| compound | symmetry | case | functional | remark | result |
|---|---|---|---|---|---|
| Sc3HfZn4 intermetallic | #123 | neutral Sc on the Hf site (Sc_Hf), 32-atom supercell | r2SCAN | - | DOS near E_F (about ±0.4 eV) 0.718 states/eV per atom |
| Ca3Pt7Cu2 intermetallic | #12 | - | MS1 | - | DOS near E_F (about ±0.4 eV) 0.547 states/eV per atom |
| Y5PdAl4 intermetallic | #123 | neutral Y on the Al site (Y_Al) (8-fold site), 40-atom supercell | r2SCAN-L | - | DOS near E_F (about ±0.4 eV) 0.640 states/eV per atom |
| alpha′-Ag3In | - | Bi incorporated on the Ag sublattice (Bi_Ag), substitution level 1/24 | r2SCAN | doubtful | DOS near E_F (about ±0.4 eV) 0.288 states/eV per atom |
| TaNb2 intermetallic | #65 | - | PET-MAD-S 1.6 (machine-learned potential) | - | bulk modulus B 116 GPa |
| Hf6CuAs2 (hafnium copper arsenide) | #189 | (10-10) face, 19.0-Å-thick slab | HSE06 | - | theoretical bandgap energy 0.0 eV |
| ScSe (scandium selenide) | #187 | S incorporated on the Se sublattice (S_Se), substitution level 1/18 | LDA | - | DOS near E_F (about ±0.4 eV) 1.020 states/eV per atom |
| CdAs2 | Pna21 | (110) surface, 9.9 Å film | SCAN | - | valence band maximum below the vacuum level 4.8 eV |
| AgSbSe3 | C2/m | - | HSE06 | doubtful: it includes the strain energy of another functional's geometry | E_f -0.1 eV atom⁻¹ |
| AlTiSiN | P63mc | (11-20) surface, 7.1 Å film | HSE06 | - | theoretical bandgap energy 0.0 eV |
| BaGa3 intermetallic | - | (10-11) thin film, approximately 7 Å thick, with Ge on the outermost Ga sites | SOGGA | - | electron work function 3.5 eV |
| Hf7TiC8 (hafnium titanium carbide) | #123 | neutral missing C atom (v_C) (site 2 of 4), 32-atom supercell | r2SCAN+D3(BJ)-ATM | - | DOS near E_F (about ±0.4 eV) 0.169 states/eV per atom |
| Cs3Rb2CuSb2 | R-3m | neutral Sb vacancy, 32-atom cell, from the pure elements | PBEsol | - | E_form 3.4 eV |
| Y3CuAl3Si2 (yttrium copper aluminum silicide) | #189 | (10-10) face, 5.9-Å-thick slab | HISS | doubtful | electron work function 3.1 eV |
| BaSrTe2 (barium strontium telluride) | #160 | (11-20) face, 9.4-Å-thick slab | HISS | - | theoretical direct gap E_g,dir 2.857 eV |
| CoAg3Zn4 intermetallic | #123 | (110) face, 10.1-Å-thick slab | HISS | - | DOS near E_F (about ±0.2 eV) 0.272 states/eV per atom |
| 3R-CCl2Lu2 | - | 2D slab, 2 layers thick | r2SCAN | - | valence band maximum below the vacuum level 5.9 eV |
| La3AuAl3 | C2/m | neutral Au-on-Al antisite (next to 2 Al), 42-atom cell | PBEsol | - | DOS near E_F (about ±0.4 eV) 0.705 states/eV per atom |
| Ag2NiO2Se2Sr2 | #139 | (100) face, 5.9-Å-thick slab | r2SCAN | - | DOS near E_F (about ±0.2 eV) 0.196 states/eV per atom; spin polarization near E_F -37.04 %; largest local magnetic moment (spin contribution) 1.603 μB |
| Rb2MgZnAu2Te4 | C222 | - | BLYP+D3(BJ) | - | harmonic mean of the directional hole effective masses 0.649 mₑ |
| Pt8PdCu2 intermetallic | #12 | (001) face, 11.8-Å-thick slab | r2SCAN+rVV10 | - | electron work function 5.3 eV |
| CaZn2P2 (calcium zinc phosphide) | #164 | (10-11) face, 9.2-Å-thick slab | r2SCAN | - | mean NN distance 2.464 Å; separation of the film's two opposite outermost atomic planes 8.903 Å; minimum interatomic distance 2.305 Å |
| AlHfNbO6 (aluminum hafnium niobium oxide) | #102 | neutral missing Nb atom (v_Nb), 36-atom supercell, referenced to the pure elements | HSE06 | - | E_form 17.3 eV |
| CoNi3 | P-6m2 | neutral Ni vacancy (next to 12 Ni), 36-atom cell, Ni-rich | MACE-MPA-0 (machine-learned potential) | - | E_form 1.5 eV |